{"formula": "orthorhombic LaTe3", "sg": "Cmcm", "xc": "G0W0 from r²SCAN", "inelastic mean free path (IMFP) of 5 eV electrons from G₀W₀ [nm]": 1.8, "hot-hole lifetime at 2 eV (G0W0) [fs]": 9.0, "hole IMFP at 2 eV (G0W0) [nm]": 3.7}
{"formula": "tetragonal In3GaTe4", "sg": "I-42m", "xc": "G0W0 from r²SCAN", "inelastic mean free path (IMFP) of 5 eV electrons from G₀W₀ [nm]": 2.2}